First-principles data

With hybrid DFT (HSE06), we obtain for Ga4NPAs2 (No. 156) (pressurized to 2 GPa) a DOS within ~0.2 eV of EF of 0.035 states/eV per atom.
Calculations on Ti4InN2S (No. 187) (-2.4% biaxial strain parallel to (11-20)) with DFT-PBEsol yield a DOS within ~0.2 eV of EF of 0.488 states/eV per atom, a strain energy per atom of 16.77 meV/atom and a mean in-plane stress σ∥ (positive = tensile) of -8.924 GPa.
Calculations on Cu2AsCl (No. 156) (pressurized to 4.5 GPa) with DFT-PBEsol yield a DOS within ~0.2 eV of EF of 0.345 states/eV per atom and an average Fermi velocity of 5.334 10⁵ m/s.
Calculations on LaRhNiSnSb (No. 129) (-3% biaxial strain parallel to (100)) with DFT-PBEsol yield a DOS within ~0.2 eV of EF of 0.616 states/eV per atom, a strain energy per atom of 25.54 meV/atom and a mean in-plane stress σ∥ (positive = tensile) of -7.060 GPa.